Calculated properties

| crystal | symmetry | system | functional | remark | result |
|---|---|---|---|---|---|
| ordered Hf₀.₅Zr₀.₅O₂ | No. 7 | nitrogen interstitial defect (Nᵢ), spin state with total moment 0 μB for defect charge +5 and 1 μB for defect charge +4, metastable form of the defect at charge +4 | hybrid DFT (HSE06) | one charge is never the lowest (negative U); an unsure charge correction; a lower structure may be missing; such energies were too low in their lab check | vertical emission energy for radiative electron capture at charge state +5 0.54 eV |
| monoclinic hafnium oxide | - | silicon on the hafnium site complexed with tungsten on the hafnium site (Si_{Hf}–W_{Hf}), spin state with total moment 1 μB for defect charge +1 and 2 μB for defect charge 0, metastable form of the defect at charge 0 | hybrid DFT (HSE06) | the host also self-traps holes; such energies were too low in their lab check | vertical transition energy for radiative hole capture, initial charge state 0 3.03 eV; vertical hole photoionization energy of the defect in charge state +1 4.98 eV |
| ZB gallium arsenide | - | silver on the gallium site (Ag_{Ga}), total magnetic moment 2 μB for q = 0 and 1 μB for q = -1 | hybrid DFT (HSE06) | such energies were too low in their lab check | vertical emission energy for radiative electron capture at charge state 0 0.94 eV; vertical electron photoionization energy of the defect in charge state -1 1.13 eV; vertical transition energy for radiative hole capture, initial charge state -1 0.22 eV; vertical hole photoionization energy of the defect in charge state 0 0.41 eV |
| cubic yttrium oxide | No. 206 | zinc on the yttrium site (Zn_{Y}), 6-coordinate Y site, mean Y–O bond length 2.28 Å, spin-only moments 3 μB (charge +2) and 2 μB (charge +1), charge +1 in a higher-lying local minimum | HISS | the same atoms are lower as another defect; the spin is unsure; such values missed their lab check | vertical emission energy for radiative electron capture at charge state +2 3.97 eV |
| c-BN | - | Zn atom occupying a B lattice site, total magnetization (μB): 1 for q = 0, 0 for q = -1 | DFT (r2SCAN) | such energies were too low in their lab check | vertical emission energy for radiative electron capture at charge state 0 4.09 eV; vertical electron photoionization energy of the defect in charge state -1 4.64 eV; vertical transition energy for radiative hole capture, initial charge state -1 0.36 eV; vertical hole photoionization energy of the defect in charge state 0 0.91 eV |
| α-alumina | No. 167 | tantalum on the aluminum site (Ta_{Al}), total magnetic moment 2 μB for q = 0 and 3 μB for q = -1 | hybrid DFT (HSE06) | such energies were too low in their lab check | vertical emission energy for radiative electron capture at charge state 0 0.27 eV; vertical electron photoionization energy of the defect in charge state -1 2.47 eV; vertical transition energy for radiative hole capture, initial charge state -1 5.65 eV; vertical hole photoionization energy of the defect in charge state 0 7.85 eV |
| zinc-blende Si₀.₅Ge₀.₅ | - | silver on the silicon site (Ag_{Si}), ordered compound, not a random alloy, M_tot(q = 0) = 1 μB, M_tot(q = -1) = 2 μB | DD-r2SCAN | the spin is unsure; such values missed their lab check | vertical emission energy for radiative electron capture at charge state 0 0.53 eV; vertical electron photoionization energy of the defect in charge state -1 0.68 eV; vertical transition energy for radiative hole capture, initial charge state -1 0.41 eV; vertical hole photoionization energy of the defect in charge state 0 0.57 eV |
| monoclinic ZrO2 | P21/c | Bi on Zr's site, net spin 0 μB at charge +1 and 1 μB at charge 0 | DFT (r2SCAN) | one charge is never the lowest (negative U); such energies were too low in their lab check | vertical emission energy for radiative electron capture at charge state +1 1.76 eV; vertical electron photoionization energy of the defect in charge state 0 3.64 eV |